Calculations on MgSe [P63mc] with DFT-PBE yield an a of 4.242 Å, a unit cell dimension c of 34.53 Å, a crystallographic density D$_x$ of 3.187 g/cm^3, a ⟨d$_{NN}$⟩ of 2.594 Å, a shortest Mg–X distance (X in the first shell) of 2.591 Å and a first-shell Mg bond distance (max.) of 2.597 Å. When MgSe (phase not stated) is measured, the density is 4.21 g/cm³.